With HSE06-D3(BJ)//r2SCAN+rVV10, we obtain for the etch step (*O)2SiF2 + COF2(g) → (*O)SiF3 + *OCOF (COF2 breaking the Si-O back bond; once the site has reacted with 1 HF) on low-cristobalite SiO2(101) carrying 4.9 single silanol (≡Si–OH) sites per nm² (simulation box with 1.63 nm² in-plane area) (remark: r2SCAN+rVV10 missed its lab check on barriers) an activation energy from the adsorbed state of 2.24 eV, a ΔE‡ measured from the separated reactants of 1.83 eV and a backward barrier of 1.94 eV. With HSE06-D3(BJ)//r2SCAN+rVV10, we obtain for the reaction AcOH → OAc* + H* (by O-H scission, opening one of the surface's Si-Si bonds; AcOH = acetic acid) on Si(100)-(2×1):H with one H per dimer atom (1.18 nm² of surface per supercell) (remark: r2SCAN+rVV10 missed its lab check on barriers) an activation barrier from the adsorbed state of 1.47 eV and a transition-state energy referenced to the reactants at infinite separation of 1.10 eV. Calculations on the reaction BH* → B* + H* (decomposition of an adsorbed fragment; the group's H moves to a surface Ge atom that is bonded to its site) bridging neighbouring atoms of two dimers in one row (Si and Si) on otherwise clean pseudomorphic Si0.5Ge0.5(001)-2×1 on Si (−2.0% in-plane strain) (slab model with a 2.36 nm² lateral cell) with RPBE//r2SCAN+rVV10 (remark: r2SCAN+rVV10 missed its lab check on barriers; one random arrangement of the alloy; the reference surface relaxed to a lower form; the surface rearranged as it relaxed) yield a reaction barrier of 1.96 eV and a reverse activation barrier Ea(rev) of 1.26 eV. Calculations on the reaction N-H* + Hf(NMe2)4 → N-Hf(NMe2)3* + HNMe2 (first ligand exchange) on β-Si3N4(0001) with 6.0 surface NH2 and 6.0 surface NH species per square nanometre (slab model with a 1.50 nm² lateral cell) with ωB97M-V//r2SCAN+rVV10 (remark: r2SCAN+rVV10 missed its lab check on barriers) yield an activation energy from the adsorbed state of 0.85 eV, an apparent barrier referenced to separated reactants of -0.11 eV, a ΔE‡_rev (adsorbed products) of 0.79 eV and a maximum uphill energy along the full pathway through desorption, from any state to any later one of 0.85 eV. With rev-vdW-DF2//r2SCAN+rVV10, we obtain for the reaction C3H9OSi* + H2 → C3H10OSi + H* at a full inhibitor layer of (diethylamino)trimethylsilane (bound by SiMe3(NEt2) + H* → SiC3H9* + C4H11N; 2.7 per nm²) on amorphous Al2O3 surface with an OH density of 7.2 nm⁻² (1.11 nm² of surface per supercell) (remark: r2SCAN+rVV10 missed its lab check on layers' densities and losses; one patch of a glass that a learned potential made; the slab has a lower form) an activation barrier from the adsorbed state of 1.67 eV, a transition-state energy referenced to the reactants at infinite separation of 1.62 eV, an E(adsorbed products) − E(separated reactants) of 0.99 eV, a net reaction energy with reactants and products at infinite separation of 2.09 eV and a gaseous product desorption energy of 1.09 eV.